{"formula": "amorphous indium gallium zinc oxide with an atomic ratio of In:Ga:Zn = 1:2:1", "case": "Zn atom (bonded to 4 O; to 5 O without the defect; 2.60 Å from the defect) at interstitial H (charge -1; as a hydroxyl; nearest metals Ga at 2.3 Å, In at 2.4 Å, Ga at 2.6 Å, Zn at 2.6 Å and In at 2.6 Å)", "xc": "HSE06 on r²SCAN geometries", "remark": "such values missed their lab check; a learned potential made the glass; metals trap two of the electrons, and in HSE06 such forms are almost never as stable as charge +1; includes a lasting rearrangement of the glass", "quadrupole coupling C_Q of ⁶⁷Zn [MHz]": 30.4}
{"formula": "a-InGaZnO4 cooled at a rate of 3 × 10¹² K/s", "case": "Zn atom (bonded to 4 O; 2.26 Å from the defect) at interstitial H (charge +1; as a hydroxyl; nearest metals Zn at 2.3 Å, Ga at 2.4 Å, Zn at 2.4 Å, In at 2.6 Å and Zn at 2.7 Å)", "xc": "r²SCAN", "remark": "such values missed their lab check; a learned potential made the glass", "quadrupole coupling C_Q of ⁶⁷Zn [MHz]": 13.4, "field-gradient asymmetry η": 0.77}
{"formula": "amorphous indium gallium zinc oxide with an atomic ratio of In:Ga:Zn = 2:1:1", "case": "Zn atom (neighbours O at 1.92, 1.94 and 2.22 Å; H at 1.62 Å; nearest metal Ga at 3.29 Å; 1.62 Å from the defect) at interstitial H (charge -1; as H on metal; nearest metals Zn at 1.6 Å, Ga at 1.8 Å, In at 3.0 Å, In at 3.2 Å and Zn at 3.3 Å)", "xc": "HSE06 on r²SCAN geometries", "remark": "such values missed their lab check; a learned potential made the glass; usually not the lowest form at this charge", "quadrupole coupling C_Q of ⁶⁷Zn [MHz]": 31.6, "field-gradient asymmetry η": 0.51}
{"formula": "amorphous GaZnO_x (Ga/Zn = 1/1)", "case": "Zn atom (bonded to 4 O and 1 H; to 4 O without the defect; 1.88 Å from the defect) at interstitial H (charge -1; as H on metal; nearest metals Zn at 1.7 Å, Zn at 1.9 Å, Zn at 2.3 Å, Zn at 2.8 Å and Zn at 3.0 Å)", "xc": "LAK on r²SCAN geometries", "remark": "such values missed their lab check; a learned potential made the glass; usually not the lowest form at this charge; includes a lasting rearrangement of the glass", "quadrupole coupling C_Q of ⁶⁷Zn [MHz]": -14.3}
{"formula": "amorphous indium gallium zinc oxide with an atomic ratio of In:Ga:Zn = 1:1:4", "case": "Zn atom (neighbours O at 1.94, 1.99 and 2.01 Å; H at 1.67 Å; nearest metal Zn at 2.76 Å; 1.67 Å from the defect) at interstitial H (charge -1; as H on metal; nearest metals Zn at 1.7 Å, Zn at 1.7 Å, In at 2.8 Å, Ga at 3.0 Å and Zn at 3.4 Å)", "xc": "HSE06 on r²SCAN geometries", "remark": "such values missed their lab check; a learned potential made the glass; usually not the lowest form at this charge; the sign means little, as η is near 1", "quadrupole coupling C_Q of ⁶⁷Zn [MHz]": 10.2, "field-gradient asymmetry η": 0.94}
{"formula": "amorphous indium gallium zinc oxide with an atomic ratio of In:Ga:Zn = 1:4:1", "case": "Zn atom (bonded to 5 O; 3.13 Å from the defect) at an O vacancy (charge 0; the missing O was bonded to 3 Ga; nearest metals Ga at 1.5 Å, Ga at 1.7 Å, Ga at 2.3 Å, Ga at 3.1 Å and Zn at 3.1 Å)", "xc": "HSE06 on r²SCAN geometries", "remark": "such values missed their lab check; a learned potential made the glass", "quadrupole coupling C_Q of ⁶⁷Zn [MHz]": 13.3}
{"formula": "amorphous indium gallium zinc oxide with an atomic ratio of In:Ga:Zn = 1:3:6", "case": "Zn atom (bonded to 4 O at 1.93 to 2.09 Å), defect-free quenched configuration #2", "xc": "LAK on r²SCAN geometries", "remark": "such values missed their lab check; a learned potential made the glass", "quadrupole coupling C_Q of ⁶⁷Zn [MHz]": 24.4}
{"formula": "amorphous In-Zn oxide (In:Zn = 1:5)", "case": "Zn atom (bonded to 4 O; 2.40 Å from the defect) at interstitial H (charge -1; as a hydroxyl; nearest metals Zn at 2.4 Å, Zn at 2.4 Å, Zn at 2.6 Å, Zn at 2.8 Å and Zn at 2.9 Å)", "xc": "r²SCAN", "remark": "such values missed their lab check; a learned potential made the glass; it may ionize in a larger cell; metals trap two of the electrons, and in HSE06 such forms are almost never as stable as charge +1; includes a lasting rearrangement of the glass", "quadrupole coupling C_Q of ⁶⁷Zn [MHz]": 20.9, "field-gradient asymmetry η": 0.39}
{"formula": "amorphous indium gallium zinc oxide with an atomic ratio of In:Ga:Zn = 1:1:2", "case": "Zn atom (bonded to 4 O; 1.94 Å from the defect) at an O vacancy (charge +2; the missing O was bonded to 2 Ga and 1 Zn; nearest metals Ga at 1.7 Å, Zn at 1.9 Å, Ga at 1.9 Å, Zn at 3.3 Å and In at 3.3 Å)", "xc": "LAK on r²SCAN geometries", "remark": "such values missed their lab check; a learned potential made the glass; the structure isn't a minimum in HSE06; includes a lasting rearrangement of the glass", "quadrupole coupling C_Q of ⁶⁷Zn [MHz]": -15.8}
{"formula": "amorphous indium gallium zinc oxide with an atomic ratio of In:Ga:Zn = 5:1:3", "case": "Zn atom (with a share of the trapped electrons; neighbours O at 1.97, 1.97 and 2.03 Å; nearest metal In at 2.56 Å; 4.59 Å from the defect) at interstitial H (charge -1; as a hydroxyl; nearest metals Zn at 2.7 Å, In at 2.8 Å, In at 2.8 Å, In at 2.8 Å and Zn at 2.9 Å)", "xc": "r²SCAN", "remark": "such values missed their lab check; a learned potential made the glass; it may ionize in a larger cell; metals trap two of the electrons, and in HSE06 such forms are almost never as stable as charge +1; includes a lasting rearrangement of the glass", "quadrupole coupling C_Q of ⁶⁷Zn [MHz]": 17.7, "field-gradient asymmetry η": 0.12}
{"formula": "amorphous indium gallium zinc oxide with an atomic ratio of In:Ga:Zn = 5:1:6", "case": "Zn atom (bonded to 5 O; 3.81 Å from the defect) at an O vacancy (charge +2; the missing O was bonded to 4 In; nearest metals In at 1.7 Å, In at 2.1 Å, In at 2.3 Å, In at 2.5 Å and Zn at 3.2 Å)", "xc": "LAK on r²SCAN geometries", "remark": "such values missed their lab check; a learned potential made the glass; includes a lasting rearrangement of the glass", "quadrupole coupling C_Q of ⁶⁷Zn [MHz]": -11.8}
{"formula": "amorphous indium gallium zinc oxide with an atomic ratio of In:Ga:Zn = 2:1:3", "case": "Zn atom (bonded to 4 O at 1.90 to 2.06 Å), defect-free quenched configuration #2", "xc": "HSE06 on r²SCAN geometries", "remark": "such values missed their lab check; a learned potential made the glass", "quadrupole coupling C_Q of ⁶⁷Zn [MHz]": -23.0}
{"formula": "amorphous GaZnO_x (Ga/Zn = 1/5)", "case": "Zn atom (bonded to 4 O at 1.90 to 2.02 Å), defect-free quenched configuration #1", "xc": "LAK on r²SCAN geometries", "remark": "such values missed their lab check; a learned potential made the glass", "quadrupole coupling C_Q of ⁶⁷Zn [MHz]": 17.9}
{"formula": "amorphous InZnO_x (In/Zn = 5/1)", "case": "Zn atom (bonded to 5 O; 3.82 Å from the defect) at an O vacancy holding one H (charge +1; as H on metal; the missing O was bonded to 4 In; nearest metals In at 2.0 Å, In at 2.2 Å, In at 2.8 Å, In at 3.0 Å and In at 3.6 Å)", "xc": "LAK on r²SCAN geometries", "remark": "such values missed their lab check; a learned potential made the glass", "quadrupole coupling C_Q of ⁶⁷Zn [MHz]": 35.5}
{"formula": "amorphous indium gallium zinc oxide with an atomic ratio of In:Ga:Zn = 1:3:2", "case": "Zn atom (bonded to 4 O and 1 H; to 4 O without the defect; 1.82 Å from the defect) at an O vacancy holding two H (charge +2; as one H on metal and a hydroxyl; the missing O was bonded to 2 Ga and 1 Zn; nearest metals Ga at 1.7 Å, Zn at 1.9 Å, Ga at 2.5 Å, Ga at 3.1 Å and In at 3.5 Å)", "xc": "r²SCAN", "remark": "such values missed their lab check; a learned potential made the glass", "quadrupole coupling C_Q of ⁶⁷Zn [MHz]": 14.0, "field-gradient asymmetry η": 0.60}
{"formula": "amorphous InZnO_x (In/Zn = 1/3)", "case": "Zn atom (bonded to 4 O; 3.05 Å from the defect) at an O vacancy (charge +2; the missing O was bonded to 1 In and 3 Zn; nearest metals Zn at 1.9 Å, In at 2.6 Å, Zn at 2.7 Å, Zn at 2.7 Å and Zn at 3.1 Å)", "xc": "r²SCAN", "remark": "such values missed their lab check; a learned potential made the glass", "quadrupole coupling C_Q of ⁶⁷Zn [MHz]": 36.2, "field-gradient asymmetry η": 0.33}
{"formula": "amorphous GaZnO_x (Ga/Zn = 1/2)", "case": "Zn atom (bonded to 4 O at 1.93 to 2.12 Å), defect-free quenched configuration #1", "xc": "r²SCAN with semicore states", "remark": "such values missed their lab check; a learned potential made the glass", "quadrupole coupling C_Q of ⁶⁷Zn [MHz]": 20.1}
{"formula": "amorphous InZnO_x (In/Zn = 2/1)", "case": "Zn atom (bonded to 4 O; 3.75 Å from the defect) at an O vacancy holding one H (charge +1; as H on metal; the missing O was bonded to 3 In; nearest metals In at 1.8 Å, In at 2.1 Å, In at 3.5 Å, In at 3.6 Å and In at 3.6 Å)", "xc": "LAK on r²SCAN geometries", "remark": "such values missed their lab check; a learned potential made the glass; includes a lasting rearrangement of the glass", "quadrupole coupling C_Q of ⁶⁷Zn [MHz]": 18.8}
{"formula": "amorphous indium gallium zinc oxide with an atomic ratio of In:Ga:Zn = 2:2:1", "case": "Zn atom (bonded to 4 O; 4.00 Å from the defect) at interstitial H (charge -1; as a hydroxyl; nearest metals Ga at 2.3 Å, In at 2.4 Å, In at 2.4 Å, Zn at 2.5 Å and Ga at 2.5 Å)", "xc": "HSE06 on r²SCAN geometries", "remark": "such values missed their lab check; a learned potential made the glass; it may ionize in a larger cell; metals trap two of the electrons, and in HSE06 such forms are almost never as stable as charge +1", "quadrupole coupling C_Q of ⁶⁷Zn [MHz]": -24.5}
{"formula": "amorphous In-Ga-Zn oxide (In:Ga:Zn = 2:1:2)", "case": "Zn atom (bonded to 4 O at 1.91 to 2.07 Å), defect-free, quenched sample 2", "xc": "r²SCAN", "remark": "such values missed their lab check; a learned potential made the glass; the sign means little, as η is near 1", "quadrupole coupling C_Q of ⁶⁷Zn [MHz]": 18.3, "field-gradient asymmetry η": 0.97}
{"formula": "amorphous InZnO_x (In/Zn = 1/1)", "case": "Zn atom (bonded to 5 O; 2.51 Å from the defect) at interstitial H (charge +1; as a hydroxyl; nearest metals Zn at 2.2 Å, Zn at 2.4 Å, Zn at 2.5 Å, In at 2.6 Å and In at 2.7 Å)", "xc": "LAK on r²SCAN geometries", "remark": "such values missed their lab check; a learned potential made the glass; includes a lasting rearrangement of the glass", "quadrupole coupling C_Q of ⁶⁷Zn [MHz]": 11.9}
{"formula": "amorphous indium gallium zinc oxide with an atomic ratio of In:Ga:Zn = 4:2:3", "case": "Zn atom (bonded to 4 O; to 5 O without the defect; 3.46 Å from the defect) at an O vacancy holding two H (charge +2; as one H on metal and a hydroxyl; the missing O was bonded to 1 In, 1 Ga and 2 Zn; nearest metals Ga at 1.8 Å, Zn at 2.1 Å, In at 2.5 Å, Zn at 2.9 Å and Zn at 3.5 Å)", "xc": "HSE06 on r²SCAN geometries", "remark": "such values missed their lab check; a learned potential made the glass", "quadrupole coupling C_Q of ⁶⁷Zn [MHz]": 11.6}
{"formula": "amorphous indium gallium zinc oxide with an atomic ratio of In:Ga:Zn = 2:3:1", "case": "Zn atom (bonded to 4 O; 2.03 Å from the defect) at an O vacancy (charge 0; the missing O was bonded to 1 In, 1 Ga and 1 Zn; nearest metals Ga at 1.4 Å, Zn at 2.0 Å, In at 2.0 Å, In at 3.3 Å and Zn at 3.4 Å)", "xc": "r²SCAN", "remark": "such values missed their lab check; a learned potential made the glass; the sign means little, as η is near 1", "quadrupole coupling C_Q of ⁶⁷Zn [MHz]": -17.7, "field-gradient asymmetry η": 0.90}
{"formula": "amorphous In-Ga-Zn oxide (In:Ga:Zn = 3:1:1)", "case": "Zn atom (bonded to 4 O; to 5 O without the defect; 2.22 Å from the defect) at an O vacancy holding one H (charge +1; as H on metal; the missing O was bonded to 1 In and 3 Zn; nearest metals In at 2.0 Å, Zn at 2.1 Å, Zn at 2.2 Å, Zn at 2.7 Å and Zn at 3.2 Å)", "xc": "r²SCAN", "remark": "such values missed their lab check; a learned potential made the glass", "quadrupole coupling C_Q of ⁶⁷Zn [MHz]": 27.3, "field-gradient asymmetry η": 0.80}
{"formula": "amorphous indium gallium zinc oxide with an atomic ratio of In:Ga:Zn = 3:1:2", "case": "Zn atom (bonded to 4 O; 3.53 Å from the defect) at an O vacancy (charge 0; the missing O was bonded to 2 In and 1 Ga; nearest metals Ga at 1.5 Å, In at 1.8 Å, In at 2.5 Å, Ga at 3.4 Å and Zn at 3.5 Å)", "xc": "r²SCAN", "remark": "such values missed their lab check; a learned potential made the glass", "quadrupole coupling C_Q of ⁶⁷Zn [MHz]": 12.0, "field-gradient asymmetry η": 0.83}
{"formula": "amorphous indium gallium zinc oxide with an atomic ratio of In:Ga:Zn = 4:1:1", "case": "Zn atom (bonded to 3 O at 1.90 to 1.92 Å), defect-free quenched configuration #2", "xc": "HSE06 on r²SCAN geometries", "remark": "such values missed their lab check; a learned potential made the glass", "quadrupole coupling C_Q of ⁶⁷Zn [MHz]": 51.1}